First-principles data

r2SCAN+rVV10 run on BaYbCdP2 in Cmc2_1 finished: interband ε2 at 3 eV = 10, interband ε2 at 5 eV = 9.5
DFT-r2SCAN run on Pd5CdSe in P4/mmm finished: interband ε2 at 0.5 eV = 30, interband ε2 at 0.75 eV = 45, interband ε2 at 1 eV = 67, interband ε2 at 1.25 eV = 51, interband ε2 at 1.5 eV = 40, interband ε2 at 2 eV = 19